Simulation summary

At the r²SCAN+rVV10 with HSE06 band edges level, R-3m Bi2Te2Se(0001) on Cmcm La3TaO7(110) (remark: this method missed its lab check) shows a conduction band offset ΔE$_{c}$ (positive if lower in La$_{3}$TaO$_{7}$) of -3.73 eV.
At the r²SCAN+rVV10 with HSE06 band edges level, NaHF$_{2}$(01-12) [R-3m] with a BiOF(001) [P4/nmm] overlayer (remark: this method missed its lab check) shows a conduction band offset ΔE$_{c}$ (positive if lower in NaHF$_{2}$) of -2.94 eV.
According to r²SCAN+rVV10 with HSE06 band edges, BiOF(001) [P4/nmm] with an Er$_{2}$O$_{2}$Se(01-11) [P-3m1] overlayer (remark: 4f levels left out; this method missed its lab check) has a conduction band offset ΔE$_{c}$ (positive if lower in BiOF) of 1.82 eV.
At the r²SCAN+rVV10 with HSE06 band edges level, Y$_{3}$GaO$_{6}$(110) [Cmc2$_{1}$] with a Bi$_{4}$Ge$_{3}$O$_{12}$(110) [I-43d] overlayer (remark: this method missed its lab check) shows a conduction band offset ΔE$_{c}$ (positive if lower in Y$_{3}$GaO$_{6}$) of -0.78 eV.
According to r²SCAN+rVV10 with HSE06 band edges, Bi$_{2}$SiO$_{5}$(100) [Cmc2$_{1}$] with an AlGa$_{3}$N$_{4}$(010) [Cm] [wurtzite (11-20)] overlayer (remark: this method missed its lab check) has a conduction band offset ΔE$_{c}$ (positive if lower in Bi$_{2}$SiO$_{5}$) of 0.80 eV.
According to r²SCAN+rVV10 with HSE06 band edges, PbS(100) [Fm-3m] with a Hg$_{2}$GeSe$_{4}$(001) [I-4] overlayer (remark: this method missed its lab check) has a conduction band offset ΔE$_{c}$ (positive if lower in PbS) of -0.27 eV.
At the r²SCAN+rVV10 with HSE06 band edges level, Fm-3m SrO(100) on Fm-3m PbSe(110) (remark: this method missed its lab check) shows a conduction band offset ΔE$_{c}$ (positive if lower in PbSe) of 3.07 eV.
At the r²SCAN+rVV10 with HSE06 band edges level, Fm-3m SrO(100) on I4/mmm Bi2O2Te(112) shows a conduction band offset ΔE$_{c}$ (positive if lower in Bi$_{2}$O$_{2}$Te) of 2.84 eV.
At the r²SCAN+rVV10 with HSE06 band edges level, GeSb$_{2}$Te$_{4}$(0001) [R-3m] with a HfS$_{3}$(001) [P2$_{1}$/m] overlayer (remark: this method missed its lab check) shows a conduction band offset ΔE$_{c}$ (positive if lower in GeSb$_{2}$Te$_{4}$) of -0.27 eV.
At the r²SCAN+rVV10 with HSE06 band edges level, PbSe(110) [Fm-3m] with a Sr$_{3}$P$_{2}$O$_{8}$(01-12) [R-3m] overlayer (remark: this method missed its lab check) shows a conduction band offset ΔE$_{c}$ (positive if lower in PbSe) of 4.00 eV.
According to r²SCAN+rVV10 with HSE06 band edges, BiOF(001) [P4/nmm] with a Bi$_{2}$Al$_{4}$O$_{9}$(010) [Pbam] overlayer (remark: this method missed its lab check) has a conduction band offset ΔE$_{c}$ (positive if lower in BiOF) of 0.85 eV.
At the r²SCAN+rVV10 with HSE06 band edges level, PtAs$_{2}$(110) [Pa-3] with a LaInO$_{3}$(001) [Pnma] overlayer (remark: this method missed its lab check) shows a conduction band offset ΔE$_{c}$ (positive if lower in PtAs$_{2}$) of 1.78 eV.